DFT results

Within r2SCAN meta-GGA, an In atom (bonded to 5 O; 2.71 Å from the defect) at interstitial H (charge -1; as a hydroxyl; nearest metals Ga at 2.5 Å, In at 2.7 Å, Zn at 3.0 Å, In at 3.4 Å and In at 3.5 Å) in melt-quenched amorphous InGaZnO4 (quench rate 270 K/ps) (remark: such values missed their lab check, which had only other elements; a learned potential made the glass; it may ionize in a larger cell; metals trap two of the electrons, and in HSE06 such forms are almost never as stable as charge +1) is found to have a ¹¹⁵In C_Q of -216 MHz and a η (EFG) of 0.61.